{"compound": "non-crystalline HfO2 with 6.7 surface OH groups per square nanometer", "system": "reaction C7H8N* + H* → toluidine at a full inhibitor layer of p-toluidine (bound by toluidine + OH* → C7H8N* + H2O; 4.2 per nm²), 1.19 nm² cell", "method": "transition-state theory on rev-vdW-DF2//r2SCAN+rVV10", "remark": "r2SCAN+rVV10 missed its lab check on layers' densities and losses; one patch of a glass that a learned potential made", "base-10 logarithm of the per-site net rate in s⁻¹ at 150 °C, assuming no competing reactions": 4.8, "base-10 logarithm of the per-site net rate in s⁻¹ at 250 °C, assuming no competing reactions": 7.4, "base-10 logarithm of the per-site net rate in s⁻¹ at 350 °C, assuming no competing reactions": 8.8, "base-10 logarithm of the per-site net rate in s⁻¹ at 450 °C, assuming no competing reactions": 9.4}
{"compound": "amorphous MoO3 with 4.1 OH per nm² (a model of molybdenum's native oxide), carrying the product of O-H* + Ru(dmpd)2 → O-Ru(dmpd)* + Hdmpd", "system": "H2 adsorbed, 1.46 nm² cell", "method": "r2SCAN+rVV10", "remark": "not checked against measurements; one patch of a glass that a learned potential made; the precursor's own reaction is doubtful", "adsorption energy for molecular (undissociated) adsorption, negative if favorable [eV]": -0.14}
{"compound": "pristine W(110)", "system": "WF6 adsorbed on a full inhibitor layer of acetylacetone (enol) (bound by Hacac → C5H7O2* + ½ H2; 2.7 per nm²), 1.48 nm² cell", "method": "optB88-vdW//r2SCAN+rVV10", "remark": "not checked against measurements; the adsorbed precursor is ionized, so this holds only at about one per cell", "adsorption energy for molecular (undissociated) adsorption, negative if favorable [eV]": -0.83}
{"compound": "non-crystalline SiO2 with 4.1 surface OH groups per square nanometer", "system": "reaction CCTBA → Co2(CO)5(C6H10)* + CO (CCTBA = dicobalt hexacarbonyl tert-butylacetylene) at a full inhibitor layer of (dimethylamino)trimethylsilane (bound by SiMe3(NMe2) + H* → SiC3H9* + C2H7N; 2.8 per nm²), 1.45 nm² cell", "method": "HSE06-D3(BJ)//r2SCAN+rVV10", "remark": "not checked against measurements; from a constrained structure, not a true saddle; its electronic state is in doubt; one patch of a glass that a learned potential made; the slab has a lower form", "transition-state level, with the zero of energy at the separated reactants [eV]": 3.41, "activation energy from the adsorbed state [eV]": 4.08, "change in transition-state energy on inhibition, inhibited minus uninhibited, most favourable site on each surface [eV]": 3.05}
{"compound": "bare Ru(0001)", "system": "reaction AlEt3 → AlEt2* + Et* (AlEt3 = triethylaluminium) at a full inhibitor layer of butanethiol (bound by BuSH → C4H9S* + ½ H2; 5.7 per nm²), 1.57 nm² cell", "method": "optB88-vdW//r2SCAN+rVV10", "remark": "not checked against measurements; from a constrained structure, not a true saddle; the inhibitors move aside, over an unknown barrier", "transition-state level, with the zero of energy at the separated reactants [eV]": 3.23, "activation energy from the adsorbed state [eV]": 3.94}
{"compound": "TiN (100), bare", "system": "Mo(CO)6 adsorbed on a full inhibitor layer of methanesulfonic acid (bound by MeSO3H → CH3SO3* + ½ H2; 5.6 per nm²), less one molecule per cell,, 1.78 nm² cell", "method": "r2SCAN+rVV10", "remark": "not checked against measurements", "adsorption energy for molecular (undissociated) adsorption, negative if favorable [eV]": -0.85}
{"compound": "pristine Cu(111)", "system": "reaction Ru(tmm)(CO)3 → Ru(CO)3* + tmm* (Ru(tmm)(CO)3 = tricarbonyl(trimethylenemethane)ruthenium) at a full inhibitor layer of octylphosphonic acid (bound by OctPO3H2 → PC8H18O3* + ½ H2; 5.4 per nm²), less one molecule per cell,, 1.48 nm² cell, gas at 10 Pa", "method": "transition-state theory on r2SCAN+rVV10", "remark": "not checked against measurements; a surface atom is drawn up, over an unknown barrier; from a constrained structure, not a true saddle; its electronic state is in doubt; the inhibitors move aside, over an unknown barrier; the reference layer relaxed to a lower form; with estimated vibrations", "Arrhenius activation energy at 250 °C, relative to the adsorbed state [eV]": 3.81, "log10 of the forward prefactor in s⁻¹ at 250 °C, with the adsorbed state as the initial state": 13.3, "log10 of the surface reaction rate constant relative to the adsorbed state, k in s⁻¹, T = 250 °C": -23.4, "log10 of the reactive sticking coefficient at 250 °C": -38.5}
{"compound": "Si(110), with one H on each top Si atom", "system": "reaction Si-H* + GeCl4 → Si-Cl* + GeHCl3, 1.25 nm² cell, gas at 10 Pa", "method": "transition-state theory on rev-vdW-DF2//r2SCAN+rVV10", "remark": "this method missed its lab check on sticking probabilities", "Arrhenius activation energy at 250 °C, relative to the adsorbed state [eV]": 1.59, "log10 of the surface reaction rate constant relative to the adsorbed state, k in s⁻¹, T = 250 °C": -3.2, "log10 of the reverse rate constant in s⁻¹ at 250 °C": -7.5, "log10 of the reactive sticking coefficient at 250 °C": -17.1}